Simulation summary

PBE+D3(BJ) run on In6Ga2Se5S3 in P3m1, ε_[1-100] = +1.5%, uniaxial finished: electron effective mass m* = 0.08 mₑ
r²SCAN run on cubic SbRb3 in Fm-3m finished: electron effective mass m* = 0.15 mₑ
GGA-PBEsol run on BaAl2SnO6 in R32 finished: electron effective mass m* = 0.19 mₑ
optB88-vdW run on KH2PO3S in Cm, (010) biaxial strain, ε = +1% finished: electron effective mass m* = 0.46 mₑ
PBE+D3(BJ) run on Ga5P2As3 in R3m, ε_[11-20] = +1.5%, uniaxial finished: electron effective mass m* = 0.06 mₑ
GLLB-SC run on Cs2AgBiBr6 in Fm-3m, -2.25% uniaxial strain along [111] (remark: doubtful) finished: electron effective mass m* = 0.30 mₑ
GGA-PBEsol run on Ta2Nb4S15 in Cm (remark: doubtful: the gap is so narrow that the bands may be inverted) finished: electron effective mass m* = 0.58 mₑ
GGA-PBE run on CaCd2P2 in P-3m1 finished: electron effective mass m* = 0.10 mₑ
r²SCAN+SOC run on wurtzite MgTe, biaxially strained by +3% in the (10-10) plane, cell otherwise fixed finished: electron effective mass m* = 0.19 mₑ
GGA-PBEsol run on Zr4GeO10 in R-3m finished: electron effective mass m* = 3.30 mₑ
DFT-LDA run on MgCdTe2 in P3m1, +4.5% shear deformation between [1-100] and [0001] finished: electron effective mass m* = 0.10 mₑ
PW91 run on RbAuSe in Cmcm, (100) biaxial strain, ε = +2.4% finished: electron effective mass m* = 0.96 mₑ
LDA+U run on Sn2SbNbO6 in Amm2 finished: electron effective mass m* = 0.41 mₑ
DFT-LDA run on K2SnGeCl6 in Pm, +1.5% biaxial strain in the (100) plane, other dimensions held finished: electron effective mass m* = 0.80 mₑ
PBE+D3(BJ) run on Y2Bi2Se3Te3 in Cm, (100) biaxial strain, ε = -4.5% finished: electron effective mass m* = 0.58 mₑ
DFT-LDA run on CdMnTe2 in Cm finished: electron effective mass m* = 1.15 mₑ